{"formula": "UTiF6", "sg": "Immm", "xc": "r2SCAN+U", "enthalpy of formation [eV per atom]": -3.8}
{"formula": "Cu2BeGeS4", "sg": "I-42m", "xc": "DFT-r2SCAN", "B/G ratio": 2.03, "longitudinal sound velocity v_L [km/s]": 6.00, "transverse elastic wave velocity v_t [km/s]": 3.27, "mean sound velocity v_m [km/s]": 3.65, "Debye characteristic temperature [K]": 422, "theoretical minimum κ_L [W/(m K)]": 1.0}